| Formula | Space group | Theory | Result |
|---|---|---|---|
| GaLa2Ge | P21/m, No. 11 | DFT (r2SCAN) | 4p orbital population per Ga atom (occupied states) 2.1; occupied Ga 4p band centre relative to EF -1.75 eV; 4s orbital population per Ge atom (occupied states) 1.3; occupied Ge 4s band centre relative to EF -8.21 eV; 4p orbital population per Ge atom (occupied states) 2.9; occupied Ge 4p band centre relative to EF -2.09 eV |
| PtTl3Li3O8 | R-3m, No. 166 | DFT (r2SCAN) | 2p orbital population per O atom (occupied states) 5.0; barycentre of the filled part of the O 2p band referenced to the valence band edge Ev -2.72 eV |